PtCoAl (space group I4mm), (100) surface, 4.1 Å film | PBEsol | net magnetic moment 0.63 μB/atom
ilmenite-type ZnSnO3(0001) surface (space group R-3, #148), 9.5-Å-thick slab | LDA | electron affinity 5.40 eV
GeSi4C5 (space group R3m) | PBE0 | calculated band gap 3.36 eV
TiPdSi2(010) surface (space group Pmc21, #26), 14.3-Å-thick slab | PBEsol | work function 4.73 eV